- hydroxylated monoclinic ZrO<sub>2</sub> (-111) facet with 4.5 μ-OH groups per nm², C atom (bonded to 2 H, O and C; one of 3 alike) of intact adsorbed (3-aminopropyl)triethoxysilane, areal coverage of 0.75 per square nanometer: PBEsol ΔSCF on r2SCAN+rVV10 geometries (remark: not checked against measurements; a bond of the surface opens) core-level C 1s binding-energy shift (relative to C bonded to 2 H, O and C in gaseous APTES) -0.27 eV
- hydrogenated amorphous carbon with 36 atomic percent hydrogen (simulated as C<sub>96</sub>H<sub>54</sub>), reaction C=C + HBr → C(Br)-CH of one molecule with one C=C bond, at one 1.34 Å bond picked for a low transition state, with the attacked C bonded to 3 C, and the double bond's other C to 1 H and 2 C at angles of 119° and 126° to the bond: PBE0-D3(BJ) on r2SCAN+rVV10 geometries (remark: not checked against measurements; the glass is a bond-switching model) energy of the molecule beside the bond before it reacts (relative to the free gas and the empty glass) -0.13 eV
- the aqueous cleavage of the Ge-O bond of Ge(OGeH3)2(OH)-OGeH3 (a cluster model of GeO2) by HF, 3 further explicit waters, etchant at 1 mol/L, associative path: ωB97M-V/C-PCM//B3LYP-D4 (remark: this method missed its lab check) Gibbs energy barrier at 25 °C (largest rise from the reactants or any minimum reached first) 39.8 kJ/mol, log10 of the Eyring rate per bond in s⁻¹ (25 °C, 1 mol/L of etchant) 5.8
- gas-phase protolysis Rh(MeCp)(chd) + PH<sub>3</sub> → Rh(PH<sub>2</sub>)(chd) + MeCpH, MeCpH: 1-methylcyclopentadiene, chd: 1,3-cyclohexadiene: transition-state theory with Eckart tunneling on PW6B95-D3(BJ)//ωB97X-D3(BJ) (remark: the same calculation in ωB97M-V missed its lab check on rates) log10 of the rate constant in cm³ molecule⁻¹ s⁻¹ (100 °C, high-pressure limit) -31.6, log10 of the rate constant in cm³ molecule⁻¹ s⁻¹ (200 °C, high-pressure limit) -27.7, log10 of the rate constant in cm³ molecule⁻¹ s⁻¹ (300 °C, high-pressure limit) -25.2, log10 of the rate constant in cm³ molecule⁻¹ s⁻¹ (400 °C, high-pressure limit) -23.4
- bare (110) face of Mo, one impact of a neutral 50 eV Ar atom, angle to normal: 55°, impact parameters: 1.26 Å and 1.00 Å (two top-layer Mo atoms), slab temperature: 0 K, depth origin: topmost host atom, positive downward: r2SCAN molecular dynamics (remark: one trajectory, not a mean) gain in potential energy (at 0.8 fs) -0.03 eV, gain in potential energy (at 5 fs) -0.02 eV, gain in potential energy (at 9.2 fs) -0.01 eV, gain in potential energy (at 13.4 fs) 0.09 eV, gain in potential energy (at 17.6 fs) 0.41 eV, gain in potential energy (at 21.8 fs) 1.03 eV
- gaseous Ir(MeCp)(cod), name: (1,5-cyclooctadiene)(methylcyclopentadienyl)iridium: binary-encounter-Bethe (BEB) theory on G0W0 levels//ωB97X-D3(BJ) (remark: not checked against measurements) total electron-impact ionization cross section at 50 eV 44.6 Å², total electron-impact ionization cross section at 70 eV 46.3 Å², total electron-impact ionization cross section at 100 eV 44.5 Å², total electron-impact ionization cross section at 200 eV 34.7 Å², total electron-impact ionization cross section at 500 eV 20.2 Å², total electron-impact ionization cross section at 1000 eV 12.2 Å²
- the reaction SiHCl3* → SiHCl2* + Cl* on Si-terminated tetragonal MoSi2(112) precovered with 1.8 C6H6 per nm², 1.65 nm² cell: harmonic transition-state theory on RPBE//rev-vdW-DF2 (remark: a lower path may have been missed; the saddle is mainly another motion than the bond's breaking; the reactant is unbound in this method, so this means little) log10 of the forward rate constant in s⁻¹ (200 °C) 5.4, log10 of the forward rate constant in s⁻¹ (300 °C) 6.6, log10 of the forward rate constant in s⁻¹ (400 °C) 7.4
- gaseous W(CO)4(thf)⁺, doublet, cation of: tetracarbonyl(tetrahydrofuran)tungsten: ωB97X-D3(BJ) Hirshfeld charge on the W atom 0.31 e, least positive Hirshfeld charge on one carbonyl ligand 0.06 e, most positive Hirshfeld charge on one carbonyl ligand 0.07 e, Hirshfeld charge on the tetrahydrofuran ligand 0.43 e, Hirshfeld spin population on the W atom 0.62, lowest Hirshfeld spin population on one carbonyl ligand 0.01
- Cu–CH<sub>3</sub>CH(CH<sub>2</sub>)CH<sub>3</sub> bond cleavage in Cu(CH<sub>3</sub>CH(CH<sub>2</sub>)CH<sub>3</sub>)*, giving Cu* and CH<sub>3</sub>CH(CH<sub>2</sub>)CH<sub>3</sub>*, on Al/Cu-terminated η2-CuAl(001) (axes b < c < a): harmonic transition-state theory on optB88-vdW//rev-vdW-DF2 (remark: the same calculation in rev-vdW-DF2 missed its lab check on barriers) log10 of the forward rate constant in s⁻¹ (200 °C) 5.7, log10 of the forward rate constant in s⁻¹ (300 °C) 6.9, log10 of the forward rate constant in s⁻¹ (400 °C) 7.7, log10 of the backward rate constant in s⁻¹ (300 °C, per site at unit coverages) 6.4
- wurtzite GaN in P6<sub>3</sub>mc, Ga-site Pb, 1×10²⁰ cm⁻³ of defects in the -1 charge state, neglecting phonon-carrier scattering: r2SCAN + T-matrix and Boltzmann transport (remark: this method missed its lab check on dopants that give free carriers; the defect's scattering is probably a little low) mean phonon-defect scattering rate from the force-constant change alone (1 THz) 0.20 ns⁻¹, mean phonon-defect scattering rate from the force-constant change alone (1.5 THz) 1.2 ns⁻¹, mean phonon-defect scattering rate from the force-constant change alone (2 THz) 5.5 ns⁻¹, mean phonon-defect scattering rate from the force-constant change alone (3 THz) 170 ns⁻¹, mean phonon-defect scattering rate from the force-constant change alone (4 THz) 76 ns⁻¹, mean phonon-defect scattering rate from the force-constant change alone (6 THz) 55 ns⁻¹
- Al2SbAs in P-4m2, Nb on Al's site, an ordered alloy: DD-RSH-CAM emission width at 300 K (electron capture at charge +1) 0.21 eV
- the reaction CH3F* → CH3* + F* on Si-terminated ZrSi2(021) (axes c < a < b): harmonic transition-state theory on RPBE//rev-vdW-DF2 (remark: a structure isn't fully relaxed; the reactant is unbound in this method, so this means little) log10 of the forward rate constant in s⁻¹ (200 °C) 5.5, log10 of the forward rate constant in s⁻¹ (300 °C) 6.9, log10 of the forward rate constant in s⁻¹ (400 °C) 8.0
- WSi2 in I4/mmm, Sb on W's site: r²SCAN Bader charge of Sb 0.20 e, magnetic moment of Sb 0 μB, relaxation volume 14.5 Å³, shortest Sb-Si distance 2.74 Å, shortest Sb-W distance 3.18 Å
- alpha-quartz GeO2 in P3121, F on O's site next to Si on Ge's site, charge +1, C1 symmetry, local vibrational mode: the 9th highest of 9, in a phonon gap: r²SCAN (remark: its lab check passed, but had no case like this; may lie within the host's longitudinal optical band) isotope shift of the harmonic wavenumber (³⁰Si in place of ²⁸Si at the defect's Si) -1.1 cm-1
- monoclinic HfO<sub>2</sub>, Hf-site Sn paired with Hf-site W, charge -1, spin 1/2, about C1 symmetry, nucleus: O with 2 Hf at 2.01 to 2.10 Å and 1 Sn at 2.06 Å, 4.61 Å from the atom with the most spin: r2SCAN on HSE06 geometries (remark: this charge is never the stable one; may be spin-contaminated; in a test radical the isotropic part was over 25% off the all-electron value) isotropic ¹⁷O hyperfine coupling a 48.9 MHz, axial ¹⁷O hyperfine coupling b (A∥ = a + 2b) 7.58 MHz
- a-In–Ga–Zn–O with cation ratio In:Ga:Zn = 5:1:6, O atom (bonded to 4 Zn; 3.87 Å from the defect) at interstitial H (charge -1; as H on metal; nearest metals Zn at 1.6 Å, Zn at 1.7 Å, In at 3.1 Å, In at 3.4 Å and Zn at 3.4 Å): LAK on r2SCAN geometries (remark: such values missed their lab check; a learned potential made the glass; usually not the lowest form at this charge; includes a lasting rearrangement of the glass) quadrupole coupling C_Q of ¹⁷O 1.42 MHz
- a-InZnO (In:Zn = 5:1), O atom (neighbours In at 2.07 Å (which has 5 O), In at 2.10 Å (6 O), In at 2.17 Å (6 O), In at 2.38 Å (6 O)), melt-quench model no. 4, without defects, 1 eV smearing, energy calibration from the experimental ZnO peak position: r2SCAN with half a core hole (remark: not checked against measurements; a learned potential made the glass) peak cross-section of the O K-edge absorption (1st of 3 peaks) 1.04 Mb, peak cross-section of the O K-edge absorption (2nd of 3 peaks) 0.81 Mb, peak cross-section of the O K-edge absorption (3rd of 3 peaks) 0.88 Mb
- Cl/Cu(111) with 9.1 Cl per nm² added to the bare surface, one impact of a neutral 15 eV Ar atom, incidence ⊥ surface, Cl 0.84 Å off the incident axis at height 1.6 Å, Cu 0.17 Å off it at depth 0.4 Å, slab T = 0 K, depth from the top host atom (+ below, − above): r2SCAN molecular dynamics (remark: the total energy wasn't well conserved; one trajectory, not a mean) gain in potential energy (at 297.5 fs) 5.46 eV, gain in potential energy (at 538.6 fs) 2.87 eV
- HfZrO<sub>4</sub> in Pc, Hf-site Mg paired with interstitial H, N↑ − N↓ equivalent to 1 μB at q = -2 and 0 μB at q = -3: HISS (remark: one charge is never the lowest (negative U); the pair isn't bound at some charges; one vibration describes it poorly; from an extrapolated curve; such values missed their lab check) Huang Rhys factor (charge -3, from the geometry of charge -2) 75
- diamond cubic Si in Fd-3m, Ga on Si's site next to interstitial Mn, net spin 5 μB at charge +1 and 4 μB at charge 0: r2SCAN + one-dimensional multiphonon theory with HSE06 coupling (remark: the carrier changes its orbital on the way; other routes probably dominate; such values missed their lab check badly, and real capture can be far faster) direct multiphonon capture cross-section at 300 K (hole capture at charge 0) 4.4e-20 cm²
- the aqueous cleavage of the Si-N bond of Si(SiH3)3-NHSiH3 (a cluster model of silicon-rich nitride) by HF2⁻, 3 further explicit waters, etchant at 1 mol/L, associative path: ωB97M-V/SMD//B3LYP-D4 (remark: this method missed its lab check; the change with temperature is unreliable; ωB97M-V's Si-N barriers are far below those from measured etch rates) Gibbs energy barrier at 80 °C (largest rise from the reactants or any minimum reached first) 54.5 kJ/mol, log10 of the Eyring rate per bond in s⁻¹ (80 °C, 1 mol/L of etchant) 4.8
- bare RuAl(110) surface, surface Ru atom (bonded to 6 Al and 4 Ru, and to Mg of the adsorbate; level with the adsorbate-free surface's top heavy atom; one of 2 alike) beside intact adsorbed MgCp2, areal coverage of 1.00 per square nanometer: r2SCAN+rVV10 (remark: partly dissociated, with a bond stretched by over 18%; at best metastable, as a reacted form is lower) shortest bond length Ru-Al 2.54 Å, longest bond length Ru-Al 2.60 Å, shortest bond length Ru-Ru 2.83 Å, longest bond length Ru-Ru 3.14 Å, bond length Ru-Mg (to the adsorbate) 2.69 Å
- hydroxylated bixbyite In2O3(111), with 3.4 bridging OH per nm², C atom (in C4H12NSi; bonded to 2 H, N and C; one of 2 alike) of the adsorbed product of the step O-H* + SiH2(NEt2)2 → O-SiH2(NEt2)* + HNEt2, coverage 0.56 per nm²: HSE06 ΔSCF on r2SCAN+rVV10 geometries (remark: its lab check passed, but had no case like this; the product may have lower forms) core-level C 1s binding energy (from the vacuum level of the adsorbate-free surface, calibrated to one measured line) 290.03 eV
- a-In–Ga–Zn–O with cation ratio In:Ga:Zn = 1:3:6, Ga atom (neighbours O at 1.80, 1.84 and 1.91 Å; H at 1.60 Å; nearest metal Zn at 2.72 Å; 1.6 Å from the defect) at an O vacancy holding two H (charge 0; as two H on metals; the missing O was bonded to 2 Ga and 1 Zn; nearest metals Ga at 1.8 Å, Ga at 1.9 Å, Zn at 2.5 Å, Ga at 2.6 Å and Zn at 3.2 Å): HSE06 on r2SCAN geometries (remark: such values missed their lab check; a learned potential made the glass) quadrupole coupling C_Q of ⁷¹Ga 16.2 MHz, field-gradient asymmetry η 0.79
- hydrogenated amorphous silicon carbonitride (SiCN:H) with 21% H (modelled as Si46N32C26H28), reaction Si-H + H2 → Si-H + H2 of one molecule with one Si-H bond, at one 1.46 Å bond picked for a low product, with the attacked Si bonded to 1 H, 2 N and 1 C, and the leaving H to 1 Si: r2SCAN+rVV10 (remark: the glass is a bond-switching model; other bonds change too; this glass's gap and easiest reactions may be those of defects) zero-point correction to the transition-state energy (relative to the free gas and the empty glass) 0.10 eV
- HI* dissociation to H* + I* on Si-precovered (7.9 nm⁻²) Si-terminated TaSi<sub>2</sub>(10-12), in-plane cell area 1.53 nm²: harmonic transition-state theory on RPBE//rev-vdW-DF2 (remark: the surface itself rearranges) log10 of the backward rate constant in s⁻¹ (300 °C, per site at unit coverages) 3.1
- (110) surface of rock salt (Fm-3m) ZnO, Δμ<sub>H2O</sub> = -1.0 eV relative to a free H2O molecule at 0 K, lowest-energy termination found: r2SCAN+rVV10 (remark: not checked against measurements) water coverage 5.8 H2O per nm²
- bare Ta(110), ordered monolayer of the thiol C11H24OS (R-SH → RS* + ½ H2, R = 11-hydroxyundecyl), 5.21 molecules per nm², 2 per cell: rev-vdW-DF2 (remark: this kind of calculation missed its lab check; such changes were mostly too negative) change in work function on coating -1.94 eV
- previously adsorbate-free (110) face of rutile-structure TiO<sub>2</sub> in which 2 bromine atoms take the place of each of 5.2 oxygen atoms per nm², surface area of 1.15 nm² per cell: r2SCAN+rVV10 (remark: a rebuilt layer, which a real surface needn't reach; from a provisional projection; sensitive to the slab's thickness) mean ICOHP of the intact back bonds to O after the modification (surface Ti bonded to 1 Br of the added atoms) -4.52 eV
- GaAs (F-43m) at a substitutional Al doping level of 6.9×10²⁰ cm⁻³ (Ga-site dopant fraction x = 3.12%), periodically repeated neutral dopants, lattice constants fixed at the undoped r2SCAN values: r²SCAN mean linear lattice strain if the cell were freed 0.006 %, linear lattice strain per dopant density 0.09 Å³
- the gas-phase protolysis Ta(CH3)Cl2F2 + HF → TaCl2F3 + CH4: transition-state theory with Eckart tunneling on PBE0-D3(BJ)//ωB97X-D3(BJ) (remark: the same calculation in ωB97M-V missed its lab check on rates) log10 of the rate constant in cm³ molecule⁻¹ s⁻¹ (100 °C, high-pressure limit) -15.7, log10 of the rate constant in cm³ molecule⁻¹ s⁻¹ (200 °C, high-pressure limit) -15.3, log10 of the rate constant in cm³ molecule⁻¹ s⁻¹ (300 °C, high-pressure limit) -15.0, log10 of the rate constant in cm³ molecule⁻¹ s⁻¹ (400 °C, high-pressure limit) -14.8
- S-on-O substitution near the interface between an amorphous HfO<sub>2</sub> overlayer and a MoS<sub>2</sub> monolayer, 1.4 Å from interface 2 in a-HfO<sub>2</sub>, coordinated by 4 Hf: HSE06+D3(BJ) (remark: one site in one model; a metastable level; includes a wider rearrangement of the stack; not converged with the cell's size; this method missed its lab check; includes rebonding) mass-weighted displacement ΔQ between the charge states (+2/+1) 16.6 amu^½ Å